Simulation summary

We ran HSE06 on r²SCAN geometries on an O atom (bonded to 1 In and 2 Ga; 2.92 Å from the defect) at an O vacancy holding one H (charge +1; as H on metal; the missing O was bonded to 1 In and 3 Zn; nearest metals Zn at 1.8 Å, Zn at 2.0 Å, In at 2.2 Å, Zn at 2.6 Å and Ga at 3.3 Å) in amorphous InGaZnO<sub>4</sub> (a-InGaZnO<sub>4</sub>) (remark: such values missed their lab check; a learned potential made the glass) and found that its ¹⁷O quadrupolar coupling constant C_Q is 5.15 MHz.